Pnma SrRuO3(010) on P4mm BaTiO3(100) / r2SCAN+rVV10 (remark: this method failed a lab check: work of separation) / interface separation energy 2.92 J m⁻²